Relaxed structures from a DFT study of Ge on Cd's site in Mg3CdTe4 (P-43m)

They can include metastable forms and reference structures, such as a clean host or a free molecule. Learned potentials proposed many of the starting structures, and made any amorphous part.

A periodic cell (Cd5GeMg18Te24, charge +2), relaxed in r2SCAN+rVV10:
48
Lattice="6.4584 -6.4584 6.4584 6.4584 -6.4584 -6.4584 6.4584 12.9167 0" pbc="T T T"
Ge 12.914 6.456 -6.446
Te 7.983 -4.938 -4.929
Te 11.384 4.941 -4.928
Te 11.262 -1.676 -4.834
Te 8.111 1.678 -4.832
Mg 9.688 0.001 -3.271
Mg 9.716 -6.532 -3.218
Mg 6.39 -3.196 -3.223
Mg 12.981 3.2 -3.225
Mg 9.655 6.535 -3.218
Te 11.239 -4.818 -1.674
Te 8.11 -1.667 -1.693
Te 11.266 1.668 -1.691
Te 8.134 4.817 -1.678
Te 4.803 -4.797 -1.626
Te 14.505 -1.615 -1.612
Te 4.866 1.613 -1.611
Te 14.569 4.8 -1.627
Te 1.527 -1.525 -1.509
Te 17.844 1.525 -1.503
Mg 16.115 -3.243 -0.081
Mg 3.255 3.243 -0.08
Cd 6.457 -6.458 -0.007
Cd 12.895 -6.387 0
Mg 9.695 -3.211 -0.008
Cd 6.516 -0.045 -0.005
Cd 12.86 0.044 -0.003
Mg 9.676 3.213 -0.01
Cd 6.48 6.385 -0.003
Mg 9.672 -9.657 0.091
Mg 9.698 9.661 0.088
Te 8.088 -4.823 1.615
Te 11.272 -1.619 1.631
Te 8.099 1.622 1.631
Te 11.282 4.826 1.614
Te 11.258 -8.041 1.661
Te 4.856 -1.672 1.659
Te 14.514 1.676 1.66
Te 8.113 8.044 1.658
Mg 9.695 -6.364 3.237
Mg 6.544 -3.22 3.238
Mg 12.909 -3.213 3.215
Mg 9.684 0 3.234
Mg 6.46 3.213 3.214
Mg 12.822 3.221 3.237
Mg 9.674 6.365 3.237
Te 8.069 -1.605 4.859
Te 11.299 1.604 4.86

A periodic cell (Cd5GeMg18Te24), relaxed in r2SCAN+rVV10:
48
Lattice="6.4584 -6.4584 6.4584 6.4584 -6.4584 -6.4584 6.4584 12.9167 0" pbc="T T T"
Ge 6.475 -6.435 -6.447
Te 8.143 -4.768 -4.767
Te 11.308 -1.606 -4.803
Te 8.096 1.629 -4.798
Te 11.261 4.804 -4.788
Mg 9.712 -6.446 -3.201
Mg 6.463 -3.201 -3.205
Mg 12.919 -3.218 -3.209
Mg 9.699 0.005 -3.207
Mg 6.458 3.231 -3.222
Mg 12.929 3.225 -3.217
Mg 9.683 6.469 -3.215
Te 8.092 -8.079 -1.631
Te 4.835 -4.818 -1.632
Te 11.301 -4.816 -1.606
Te 8.096 -1.617 -1.611
Te 14.567 -1.637 -1.621
Te 11.295 1.64 -1.618
Te 4.818 1.653 -1.623
Te 8.096 4.825 -1.631
Mg 9.678 -9.674 0.002
Cd 6.461 -6.45 0.007
Cd 12.936 -6.461 0.018
Mg 3.247 -3.222 -0.001
Mg 9.687 -3.226 0.009
Mg 16.143 -3.242 0.016
Cd 6.462 0.03 0.014
Cd 12.922 -0.01 0.009
Mg 9.692 3.237 0.003
Mg 3.254 3.264 0.022
Cd 6.472 6.473 -0.005
Te 11.286 -8.093 1.633
Te 8.098 -4.82 1.643
Te 4.827 -1.616 1.637
Te 11.282 -1.636 1.645
Te 14.555 1.636 1.636
Te 11.281 4.834 1.637
Te 8.101 8.108 1.628
Te 8.097 1.657 1.651
Mg 9.705 -6.449 3.225
Mg 6.469 -3.205 3.219
Mg 9.685 0.004 3.23
Mg 12.905 3.219 3.218
Mg 9.676 6.461 3.224
Te 8.12 -8.121 4.784
Te 4.799 -4.78 4.784
Te 8.105 -1.63 4.832
Te 11.278 1.636 4.828

A periodic cell (Cd5GeMg18Te24, charge -2), relaxed in r2SCAN+rVV10:
48
Lattice="6.4584 -6.4584 6.4584 6.4584 -6.4584 -6.4584 6.4584 12.9167 0" pbc="T T T"
Ge 13.505 5.854 -5.731
Te 11.255 -1.593 -4.809
Te 8.13 -4.558 -4.715
Te 11.008 4.735 -4.715
Mg 9.248 -6.813 -3.58
Mg 13.296 3.678 -3.592
Mg 12.816 -3.286 -3.22
Mg 9.731 0.128 -3.215
Mg 9.648 6.526 -3.158
Mg 6.409 -3.146 -3.138
Te 11.123 -4.973 -1.799
Te 11.426 1.804 -1.789
Te 14.482 -1.664 -1.683
Te 8.134 -1.543 -1.628
Te 4.805 1.662 -1.636
Te 8.039 4.822 -1.632
Te 4.803 -4.779 -1.549
Te 8.127 -8.121 -1.397
Cd 12.803 -6.444 -0.1
Mg 9.714 -3.279 -0.101
Cd 12.864 0.074 -0.11
Mg 9.759 3.235 -0.094
Mg 16.051 -3.243 -0.029
Cd 6.491 0.055 0.009
Mg 16.257 3.086 -0.003
Mg 3.207 3.3 -0.019
Cd 6.433 6.458 0.012
Cd 6.438 -6.414 0.075
Mg 3.134 -3.113 0.122
Te 11.276 -8.085 1.63
Te 14.462 -4.864 1.593
Te 8.109 -4.754 1.647
Te 4.937 -1.641 1.637
Te 11.268 -1.623 1.554
Te 14.512 1.604 1.626
Te 8.123 1.713 1.609
Te 11.233 4.834 1.65
Te 8.132 7.995 1.636
Mg 9.674 -6.449 3.198
Mg 12.889 -3.208 3.183
Mg 9.674 0.004 3.171
Mg 12.899 3.231 3.194
Mg 6.381 -3.311 3.328
Mg 9.741 6.504 3.34
Te 14.621 4.74 4.704
Te 8.08 -1.6 4.778
Te 11.256 1.632 4.813
Te 11.415 7.938 4.947

A periodic cell (Cd5GeMg18Te24, charge -1, net moment 1 μB), relaxed in r2SCAN+rVV10:
48
Lattice="6.4584 -6.4584 6.4584 6.4584 -6.4584 -6.4584 6.4584 12.9167 0" pbc="T T T"
Te 11.476 5.014 -4.996
Te 11.272 -1.654 -4.844
Te 8.138 1.67 -4.788
Te 8.163 -4.741 -4.554
Mg 12.819 3.318 -3.308
Mg 9.785 6.357 -3.306
Mg 12.87 -3.24 -3.209
Mg 9.7 -0.02 -3.222
Mg 6.453 3.226 -3.209
Mg 9.7 -6.516 -3.123
Mg 6.393 -3.193 -3.129
Te 17.563 1.679 -1.683
Te 8.128 11.103 -1.695
Te 11.291 -4.84 -1.563
Te 14.533 -1.697 -1.604
Te 8.082 -1.599 -1.582
Te 4.808 1.638 -1.612
Te 11.286 1.642 -1.644
Te 8.116 4.819 -1.646
Te 14.506 4.776 -1.589
Te 11.238 8.056 -1.594
Mg 9.663 -3.234 0.03
Cd 6.428 0.016 0.043
Cd 12.923 -0.001 -0.021
Mg 3.14 3.15 0.04
Mg 9.676 3.209 0.003
Cd 6.456 6.442 -0.019
Cd 12.898 6.445 0.012
Cd 12.951 -6.443 0.071
Mg 16.248 -3.132 0.108
Mg 16.107 3.231 0.078
Mg 9.672 9.641 0.064
Te 11.274 -1.629 1.649
Te 11.268 -8.06 1.676
Te 8.062 -4.833 1.652
Te 4.821 -1.646 1.668
Te 8.081 1.641 1.668
Te 14.538 1.573 1.669
Te 11.255 4.803 1.655
Te 8.028 8.072 1.663
Mg 12.864 3.149 3.227
Mg 9.608 6.415 3.233
Mg 9.611 -6.464 3.308
Mg 6.427 -3.284 3.302
Mg 9.655 -0.023 3.26
Te 8.063 -1.646 4.861
Te 11.226 1.612 4.859
Ge 7.115 -5.798 5.859

A periodic cell (Cd5GeMg18Te24, charge +1, net moment 1 μB), relaxed in r2SCAN+rVV10:
48
Lattice="6.4584 -6.4584 6.4584 6.4584 -6.4584 -6.4584 6.4584 12.9167 0" pbc="T T T"
Ge 6.463 -6.447 -6.452
Te 8.071 -4.845 -4.843
Te 11.288 -1.64 -4.81
Te 8.103 1.657 -4.809
Te 11.316 4.863 -4.846
Mg 9.717 -6.482 -3.207
Mg 6.431 -3.198 -3.213
Mg 12.926 -3.226 -3.221
Mg 9.696 0.009 -3.231
Mg 6.46 3.243 -3.225
Mg 12.959 3.218 -3.216
Mg 9.674 6.504 -3.211
Te 11.315 -11.295 -1.599
Te 8.105 -8.093 -1.626
Te 4.824 -4.804 -1.625
Te 11.273 -4.806 -1.637
Te 1.611 -1.601 -1.601
Te 8.108 -1.64 -1.648
Te 14.54 -1.622 -1.61
Te 4.848 1.638 -1.612
Te 11.284 1.66 -1.648
Te 8.121 4.823 -1.646
Mg 9.679 -9.661 0.049
Cd 6.465 -6.449 0.006
Cd 12.918 -6.419 0.009
Mg 3.248 -3.235 0.047
Mg 9.697 -3.212 0.006
Mg 16.133 -3.241 -0.025
Cd 6.493 -0.006 0.008
Cd 12.896 0.022 0.009
Mg 9.689 3.228 0.005
Mg 3.258 3.257 -0.023
Cd 6.478 6.429 0.003
Te 11.277 -8.062 1.65
Te 8.099 -4.816 1.631
Te 11.283 -1.623 1.645
Te 8.102 1.643 1.646
Te 11.286 4.835 1.629
Te 8.11 8.079 1.647
Te 4.845 -1.641 1.654
Te 14.539 1.661 1.654
Mg 9.707 -6.402 3.234
Mg 6.514 -3.206 3.233
Mg 9.691 0.008 3.235
Mg 12.868 3.223 3.234
Mg 9.678 6.42 3.234
Te 8.095 -1.61 4.849
Te 11.292 1.621 4.85

A periodic cell (Cd5GeMg18Te24), relaxed in r2SCAN+rVV10:
48
Lattice="6.4584 -6.4584 6.4584 6.4584 -6.4584 -6.4584 6.4584 12.9167 0" pbc="T T T"
Te 8.157 -4.787 -4.774
Te 8.117 1.582 -4.808
Te 11.29 4.735 -4.794
Mg 9.727 -6.469 -3.216
Mg 6.478 -3.215 -3.217
Mg 9.737 -0.025 -3.214
Mg 6.498 3.198 -3.226
Mg 12.969 3.176 -3.21
Mg 9.728 6.419 -3.228
Te 8.091 -8.078 -1.635
Te 4.833 -4.82 -1.644
Te 11.322 -4.839 -1.621
Te 14.596 -1.658 -1.621
Te 1.628 -1.615 -1.623
Te 8.118 -1.637 -1.622
Te 4.84 1.633 -1.632
Te 11.334 1.599 -1.611
Te 8.139 4.786 -1.638
Ge 12.89 -12.874 0.017
Mg 9.675 -9.676 -0.004
Cd 12.93 -6.493 0.011
Cd 6.46 -6.441 -0.004
Mg 16.16 -3.297 -0.001
Mg 3.241 -3.219 -0.01
Mg 9.717 -3.242 -0.003
Cd 6.489 0.015 -0.004
Cd 12.967 -0.032 0.03
Mg 3.269 3.239 0.011
Mg 9.737 3.205 0.006
Cd 6.495 6.431 -0.029
Te 11.278 -8.102 1.645
Te 8.111 -4.826 1.627
Te 11.317 -1.667 1.643
Te 4.847 -1.624 1.611
Te 8.133 1.627 1.642
Te 4.878 4.819 1.64
Te 11.32 4.813 1.635
Te 8.117 8.071 1.601
Te 14.592 1.618 1.654
Mg 9.694 -6.45 3.237
Mg 6.481 -3.214 3.202
Mg 9.713 -0.031 3.222
Mg 6.496 3.214 3.241
Mg 12.945 3.217 3.236
Mg 9.692 6.433 3.201
Te 4.773 -4.765 4.745
Te 8.114 -1.65 4.828
Te 11.311 1.601 4.808

A periodic cell (Cd5GeMg18Te24, charge -1, net moment 1 μB), relaxed in r2SCAN+rVV10:
48
Lattice="6.4584 -6.4584 6.4584 6.4584 -6.4584 -6.4584 6.4584 12.9167 0" pbc="T T T"
Te 7.886 -5.037 -5.029
Te 11.244 -1.668 -4.815
Te 11.215 4.749 -4.626
Mg 9.585 -6.352 -3.329
Mg 6.585 -3.327 -3.334
Mg 12.908 -3.227 -3.22
Mg 9.675 0.012 -3.242
Mg 6.493 3.223 -3.231
Mg 12.97 3.195 -3.172
Mg 9.67 6.517 -3.175
Te 11.263 -4.838 -1.658
Te 1.805 -1.678 -1.699
Te 8.091 -1.645 -1.659
Te 8.146 -8.08 -1.635
Te 4.871 -4.777 -1.637
Te 14.553 -1.638 -1.632
Te 11.286 1.606 -1.615
Te 4.828 1.693 -1.614
Te 8.086 4.833 -1.612
Cd 6.474 -6.462 -0.043
Cd 12.921 -6.472 -0.03
Mg 3.277 -3.242 0.049
Mg 9.694 -3.227 -0.021
Mg 16.216 -3.173 0
Cd 6.447 0 -0.029
Cd 12.93 -0.015 0.026
Mg 9.698 3.231 -0.005
Cd 6.434 6.439 0.029
Mg 9.689 -9.666 0.05
Mg 3.125 3.122 0.117
Te 11.339 -8.098 1.648
Te 8.109 -4.824 1.621
Te 14.558 -4.814 1.591
Te 11.284 -1.657 1.646
Te 8.093 1.637 1.632
Te 11.296 4.837 1.607
Te 8.107 8.06 1.645
Te 4.83 -1.588 1.658
Te 14.52 1.658 1.664
Mg 9.767 -6.416 3.202
Mg 6.51 -3.171 3.203
Mg 9.699 0.002 3.229
Mg 12.902 3.308 3.298
Mg 9.749 6.454 3.275
Te 4.792 -4.674 4.752
Te 8.149 -1.641 4.842
Te 11.292 1.621 4.831
Ge 12.179 5.704 5.732

A periodic cell (Cd5GeMg18Te24, charge -1, net moment 1 μB), relaxed in r2SCAN+rVV10:
48
Lattice="6.4584 -6.4584 6.4584 6.4584 -6.4584 -6.4584 6.4584 12.9167 0" pbc="T T T"
Ge 7.121 -7.122 -5.773
Te 11.274 -1.569 -4.816
Te 8.16 -4.62 -4.732
Te 11.072 4.764 -4.723
Mg 9.626 -6.443 -3.277
Mg 12.924 3.322 -3.286
Mg 6.41 -3.158 -3.196
Mg 12.888 -3.206 -3.243
Mg 9.685 0.06 -3.215
Mg 9.623 6.53 -3.192
Te 11.278 -4.826 -1.654
Te 14.545 -1.614 -1.692
Te 8.116 -8.095 -1.616
Te 4.827 -4.811 -1.604
Te 8.091 -1.575 -1.622
Te 4.811 1.65 -1.625
Te 11.31 1.673 -1.642
Te 8.036 4.854 -1.615
Mg 16.23 3.141 -0.098
Cd 6.481 -6.463 -0.001
Cd 12.911 -6.475 -0.034
Mg 3.197 -3.164 -0.005
Mg 9.684 -3.218 -0.032
Mg 16.077 -3.222 -0.021
Cd 6.447 0.021 0.033
Cd 12.921 -0.004 -0.03
Mg 3.233 3.3 -0.02
Mg 9.686 3.262 -0.034
Cd 6.457 6.526 0.033
Te 11.264 -8.083 1.586
Te 8.079 -4.768 1.618
Te 14.504 -4.829 1.63
Te 4.833 -1.622 1.649
Te 11.272 -1.622 1.619
Te 8.098 1.679 1.628
Te 14.529 1.659 1.589
Te 11.231 4.868 1.617
Te 8.111 8.123 1.647
Mg 9.696 -6.416 3.163
Mg 12.896 -3.215 3.229
Mg 9.69 0.031 3.21
Mg 12.875 3.246 3.161
Mg 6.367 -3.298 3.299
Mg 9.763 6.573 3.301
Te 8.17 -8.158 4.648
Te 8.092 -1.616 4.768
Te 11.268 1.669 4.821
Te 4.991 -4.975 4.968

A periodic cell (Cd5GeMg18Te24, charge -2), relaxed in r2SCAN+rVV10:
48
Lattice="6.4584 -6.4584 6.4584 6.4584 -6.4584 -6.4584 6.4584 12.9167 0" pbc="T T T"
Ge 5.921 -5.901 -5.675
Te 8.108 1.572 -4.8
Te 8.404 -4.679 -4.723
Te 11.185 4.526 -4.715
Mg 6.081 -3.706 -3.598
Mg 10.191 6.861 -3.619
Mg 9.754 -6.474 -3.176
Mg 9.646 -0.124 -3.196
Mg 12.919 3.132 -3.154
Mg 6.575 3.29 -3.207
Te 7.952 -1.805 -1.778
Te 8.261 4.988 -1.797
Te 11.232 -11.198 -1.654
Te 4.919 1.653 -1.672
Te 11.35 -4.816 -1.596
Te 14.572 -1.657 -1.633
Te 11.235 1.54 -1.593
Te 14.504 4.86 -1.628
Te 4.775 -4.766 -1.383
Mg 9.619 -3.225 -0.074
Cd 6.539 -0.073 -0.087
Mg 9.662 3.308 -0.085
Cd 6.6 6.45 -0.084
Cd 12.939 -6.498 0.033
Mg 16.141 -3.33 -0.033
Mg 3.115 -3.058 0.027
Cd 12.903 -0.055 0.03
Mg 16.12 3.233 0.012
Mg 3.359 3.272 -0.049
Cd 12.916 6.456 0.096
Te 11.214 -8.037 1.624
Te 11.261 -1.706 1.625
Te 8.111 1.645 1.57
Te 14.472 1.669 1.617
Te 4.923 4.884 1.603
Te 8.151 -4.832 1.674
Te 4.883 -1.602 1.656
Te 11.275 4.773 1.671
Te 8.116 8.096 1.66
Mg 6.474 -3.248 3.231
Mg 9.714 0.015 3.175
Mg 6.476 3.218 3.197
Mg 9.729 6.473 3.243
Mg 9.656 -6.511 3.349
Mg 13.016 3.309 3.329
Te 8.133 -1.622 4.806
Te 11.318 1.601 4.786
Te 7.966 -7.93 4.951

A periodic cell (Cd5GeMg18Te24, charge -2), relaxed in r2SCAN+rVV10:
48
Lattice="6.4584 -6.4584 6.4584 6.4584 -6.4584 -6.4584 6.4584 12.9167 0" pbc="T T T"
Te 11.418 4.961 -4.941
Te 8.148 1.672 -4.807
Te 8.184 -4.715 -4.509
Mg 12.822 -3.208 -3.285
Mg 9.715 -0.064 -3.288
Mg 12.813 3.281 -3.302
Mg 9.772 6.386 -3.3
Mg 9.729 -6.554 -3.175
Mg 6.362 -3.155 -3.174
Mg 6.526 3.261 -3.219
Te 11.272 1.606 -1.655
Te 17.529 1.706 -1.664
Te 8.183 11.086 -1.655
Te 11.308 -4.845 -1.608
Te 14.512 -1.703 -1.638
Te 8.077 -1.583 -1.611
Te 4.982 1.639 -1.604
Te 14.517 4.755 -1.614
Te 8.123 4.87 -1.622
Te 11.225 8.087 -1.607
Mg 2.837 2.855 -0.316
Mg 9.696 -3.21 -0.056
Cd 12.889 6.435 -0.07
Cd 12.928 -0.011 -0.022
Mg 9.691 3.224 -0.019
Mg 9.679 -9.634 0.116
Cd 12.856 -6.443 0.145
Mg 3.261 -3.251 0.135
Mg 16.232 -3.137 0.085
Cd 6.431 -0.073 0.133
Cd 6.382 6.388 0.055
Te 8.089 -4.82 1.508
Te 4.681 4.693 1.502
Te 8.099 1.671 1.647
Te 11.28 4.817 1.649
Te 11.277 -1.637 1.651
Te 14.53 1.588 1.654
Te 8.022 8.045 1.657
Te 11.154 -7.956 1.781
Te 4.939 -1.767 1.795
Mg 9.7 0.053 3.239
Mg 12.913 3.196 3.246
Mg 9.626 6.428 3.245
Mg 9.406 -6.182 3.546
Mg 6.723 -3.519 3.553
Te 8.067 -1.468 4.856
Te 11.277 1.645 4.859
Ge 7.119 -5.787 5.877

A periodic cell (Cd5GeMg18Te24, charge -1, net moment 1 μB), relaxed in r2SCAN+rVV10:
48
Lattice="6.4584 -6.4584 6.4584 6.4584 -6.4584 -6.4584 6.4584 12.9167 0" pbc="T T T"
Ge 7.197 -7.198 -5.709
Te 8.115 -4.633 -4.776
Te 11.251 -1.581 -4.83
Te 11.101 4.774 -4.781
Mg 9.582 -6.472 -3.316
Mg 12.948 3.325 -3.32
Mg 6.382 -3.174 -3.203
Mg 12.856 -3.207 -3.237
Mg 9.674 0.067 -3.229
Mg 9.651 6.525 -3.21
Te 11.23 -4.844 -1.677
Te 14.533 -1.614 -1.695
Te 11.316 1.685 -1.67
Te 8.052 4.841 -1.655
Te 8.113 -8.112 -1.606
Te 4.825 -4.822 -1.591
Te 8.075 -1.583 -1.649
Te 4.801 1.653 -1.64
Mg 16.072 -3.236 -0.052
Mg 16.241 3.12 -0.113
Cd 6.483 -6.48 0.024
Cd 12.876 -6.466 -0.041
Mg 3.186 -3.172 0.007
Mg 9.66 -3.222 -0.045
Cd 6.452 0.026 0.015
Cd 12.915 0.01 -0.031
Mg 3.215 3.303 -0.046
Mg 9.688 3.257 -0.049
Cd 6.46 6.482 0.01
Te 11.238 -8.09 1.586
Te 8.06 -4.76 1.631
Te 14.493 -4.822 1.61
Te 4.834 -1.625 1.642
Te 11.251 -1.618 1.598
Te 8.076 1.698 1.619
Te 14.541 1.657 1.591
Te 11.222 4.856 1.626
Te 8.115 8.084 1.638
Mg 9.676 -6.417 3.167
Mg 12.879 -3.209 3.204
Mg 9.656 0.025 3.192
Mg 12.866 3.225 3.159
Mg 6.327 -3.309 3.312
Mg 9.772 6.575 3.32
Te 14.6 4.756 4.663
Te 8.057 -1.618 4.759
Te 11.263 1.637 4.807
Te 5.024 -5.023 5.002

A periodic cell (Cd5GeMg18Te24, charge -1, net moment 1 μB), relaxed in r2SCAN+rVV10 with forces of up to 0.13 eV/Å left:
48
Lattice="6.4584 -6.4584 6.4584 6.4584 -6.4584 -6.4584 6.4584 12.9167 0" pbc="T T T"
Ge 13.483 5.884 -5.841
Te 11.277 -1.568 -4.814
Te 8.167 -4.616 -4.727
Te 11.053 4.763 -4.719
Mg 9.626 -6.449 -3.28
Mg 12.937 3.341 -3.307
Mg 6.414 -3.156 -3.195
Mg 12.892 -3.204 -3.238
Mg 9.691 0.063 -3.208
Mg 9.618 6.535 -3.182
Te 11.276 -4.829 -1.655
Te 14.545 -1.608 -1.681
Te 11.326 1.684 -1.651
Te 8.12 -8.096 -1.615
Te 4.826 -4.801 -1.602
Te 8.089 -1.571 -1.618
Te 4.811 1.637 -1.628
Te 8.036 4.853 -1.615
Mg 16.23 3.131 -0.098
Cd 6.474 -6.462 -0.001
Cd 12.909 -6.483 -0.041
Mg 9.685 -3.214 -0.034
Mg 16.068 -3.233 -0.021
Mg 3.187 -3.149 -0.002
Cd 6.445 0.013 0.045
Cd 12.925 0.01 -0.025
Mg 3.246 3.301 -0.022
Mg 9.69 3.257 -0.04
Cd 6.46 6.52 0.032
Te 11.265 -8.094 1.579
Te 8.078 -4.773 1.613
Te 14.503 -4.843 1.627
Te 11.281 -1.624 1.614
Te 8.098 1.679 1.627
Te 14.53 1.665 1.597
Te 11.231 4.87 1.615
Te 4.835 -1.64 1.669
Te 8.12 8.121 1.651
Mg 9.697 -6.424 3.152
Mg 12.899 -3.222 3.228
Mg 9.692 0.024 3.204
Mg 12.873 3.254 3.165
Mg 6.377 -3.317 3.312
Mg 9.769 6.568 3.309
Te 8.164 -8.149 4.648
Te 8.096 -1.623 4.767
Te 11.27 1.663 4.822
Te 5.017 -5.011 4.998

A periodic cell (Cd11GeMg36Te48, charge +2), relaxed in r2SCAN+rVV10:
96
Lattice="6.4584 12.9167 6.4584 6.4584 6.4584 -12.9167 -6.4584 12.9167 -6.4584" pbc="T T T"
Te 1.535 20.906 -17.833
Mg 3.242 12.905 -16.126
Mg 0.08 16.116 -16.11
Mg 3.263 19.29 -16.106
Te 4.811 14.57 -14.558
Te 4.801 21.004 -14.569
Te 1.623 17.748 -14.521
Te 4.826 27.442 -14.543
Ge 6.458 6.465 -12.91
Cd 0.001 12.923 -12.904
Cd 6.459 12.976 -12.912
Mg 3.235 16.144 -12.893
Mg -3.218 16.158 -12.917
Cd -0.003 19.377 -12.858
Cd 6.459 19.367 -12.913
Mg 3.221 22.589 -12.907
Cd 6.456 25.783 -12.914
Mg 3.197 9.719 -12.83
Te 4.835 11.308 -11.289
Te 1.628 14.551 -11.276
Te 8.104 14.57 -11.267
Te -1.647 17.731 -11.261
Te 4.82 17.753 -11.277
Te 1.636 21.012 -11.263
Te 8.115 21.009 -11.254
Te 4.819 24.18 -11.274
Te 8.087 27.437 -11.279
Mg 3.198 6.534 -9.653
Mg -0.01 9.7 -9.667
Mg 6.379 9.717 -9.653
Mg 3.228 12.931 -9.676
Mg 9.675 12.908 -9.696
Mg -3.202 12.992 -9.709
Mg 6.441 16.146 -9.694
Mg 0.012 16.159 -9.678
Mg 9.653 19.295 -9.714
Mg 3.217 19.368 -9.672
Mg 6.45 22.592 -9.675
Mg 3.233 25.823 -9.692
Te 4.83 8.082 -8.07
Te 1.652 11.271 -8.1
Te 8.096 11.25 -8.117
Te -1.616 14.541 -8.08
Te 4.829 14.554 -8.09
Te 1.622 17.75 -8.066
Te 8.066 17.751 -8.08
Te 4.802 21.02 -8.086
Te 1.642 24.195 -8.099
Te 8.106 24.175 -8.079
Te 4.828 27.487 -8.117
Te 11.378 20.909 -7.987
Cd 0.055 12.918 -6.455
Cd 6.469 12.92 -6.473
Mg 3.229 16.145 -6.459
Mg 9.66 16.122 -6.537
Mg -3.199 16.176 -6.531
Cd 6.404 19.378 -6.453
Cd 0.007 6.462 -6.448
Mg -3.2 9.657 -6.368
Mg 3.233 9.699 -6.44
Cd -0.019 19.381 -6.443
Mg 3.212 22.604 -6.45
Te 11.391 17.845 -4.924
Te 1.637 8.091 -4.822
Te -1.608 11.289 -4.829
Te 4.846 11.29 -4.831
Te 1.65 14.553 -4.815
Te 8.13 14.573 -4.832
Te -1.661 17.71 -4.817
Te 4.811 17.738 -4.81
Te 1.622 21.032 -4.779
Te 8.066 21.006 -4.821
Te 4.796 24.205 -4.799
Mg 0.076 3.257 -3.252
Mg 3.236 6.471 -3.223
Mg 0.018 9.685 -3.216
Mg 6.452 9.686 -3.223
Mg 3.24 12.908 -3.236
Mg 0.005 16.131 -3.233
Mg 6.459 16.145 -3.241
Mg 3.219 19.365 -3.218
Mg -0.082 22.58 -3.249
Te 8.109 17.745 -1.657
Te 1.621 4.846 -1.618
Te 4.819 8.096 -1.623
Te 1.637 11.293 -1.633
Te 4.825 14.56 -1.649
Te 1.637 17.72 -1.633
Te 4.793 21.028 -1.621
Te 1.528 24.302 -1.518
Mg 3.221 9.69 -0.008
Cd 6.46 12.92 -0.047
Mg 3.236 16.134 -0.002
Te 4.834 11.295 1.618
Te 8.089 14.548 1.617
Te 4.831 17.716 1.656

A periodic cell (Cd11GeMg36Te48), relaxed in r2SCAN+rVV10:
96
Lattice="6.4584 12.9167 6.4584 6.4584 6.4584 -12.9167 -6.4584 12.9167 -6.4584" pbc="T T T"
Mg 0.003 16.138 -16.136
Te 1.637 17.742 -14.551
Mg 3.219 9.698 -12.92
Cd 0.003 12.92 -12.92
Mg 3.23 16.145 -12.915
Cd 0.002 19.38 -12.919
Mg 3.23 22.608 -12.916
Te 4.824 11.279 -11.285
Te 1.637 14.552 -11.282
Te -1.634 17.744 -11.287
Te 4.826 17.739 -11.282
Te 1.637 21.013 -11.281
Te 4.824 24.201 -11.283
Mg 3.219 6.463 -9.676
Mg 0.002 9.691 -9.694
Mg 6.457 9.705 -9.672
Mg -3.217 12.921 -9.705
Mg 3.23 12.916 -9.69
Mg -0.001 16.146 -9.693
Mg 6.459 16.144 -9.688
Mg 3.23 19.374 -9.69
Mg 6.459 22.605 -9.691
Mg 3.23 25.835 -9.687
Te 4.822 8.097 -8.095
Te 1.635 11.283 -8.097
Te 8.092 11.295 -8.082
Te -1.637 14.554 -8.097
Te 4.82 14.554 -8.096
Te 1.636 17.737 -8.1
Te 8.094 17.74 -8.093
Te 4.824 21.011 -8.098
Te 1.636 24.199 -8.097
Te 8.091 24.204 -8.1
Te 4.822 27.467 -8.089
Mg 3.23 3.234 -6.463
Cd 0.002 6.465 -6.464
Mg 3.227 9.69 -6.459
Ge -6.451 12.915 -6.46
Cd 0.001 12.92 -6.462
Cd 6.453 12.924 -6.453
Mg 3.23 16.148 -6.459
Mg 9.678 16.138 -6.457
Mg -3.214 16.162 -6.46
Cd 0.007 19.379 -6.47
Cd 6.46 19.378 -6.461
Mg 3.232 22.606 -6.463
Te 1.637 8.094 -4.825
Te -1.636 11.284 -4.829
Te 4.822 11.28 -4.826
Te -4.792 14.594 -4.792
Te 1.636 14.553 -4.825
Te 8.088 14.551 -4.818
Te 4.826 17.743 -4.828
Te 11.253 17.718 -4.792
Te -1.623 17.754 -4.826
Te 1.641 21.006 -4.835
Te 8.096 21.01 -4.825
Te 4.829 24.201 -4.834
Mg 0.004 3.242 -3.247
Mg 3.229 6.458 -3.233
Mg -0.001 9.688 -3.235
Mg 6.459 9.69 -3.232
Mg -3.217 12.918 -3.219
Mg 3.229 12.916 -3.232
Mg 0.002 16.149 -3.232
Mg 6.457 16.149 -3.23
Mg 3.233 19.376 -3.233
Mg -0.001 22.593 -3.249
Te 1.667 24.172 -1.676
Te 1.635 4.822 -1.637
Te -1.638 8.097 -1.641
Te 4.823 8.095 -1.642
Te 1.633 11.281 -1.64
Te -1.629 14.556 -1.631
Te 4.821 14.553 -1.639
Te 1.636 17.743 -1.639
Te 8.088 17.743 -1.633
Te -1.637 21.017 -1.64
Te 4.832 21.01 -1.645
Cd -0.001 6.46 -0.004
Mg 3.227 9.685 -0.007
Cd 0.002 12.915 -0.001
Cd 6.46 12.919 -0.006
Mg 3.23 16.149 -0.003
Cd 0.001 19.38 -0.003
Mg 3.24 22.597 -0.007
Te 1.637 8.092 1.635
Te 4.823 11.281 1.625
Te 1.634 14.554 1.628
Te 8.096 14.554 1.628
Te 4.825 17.748 1.625
Te 1.639 21.017 1.633
Mg 3.23 6.458 3.229
Mg 3.222 12.913 3.216
Mg 3.23 19.375 3.224
Te 4.799 14.586 4.792
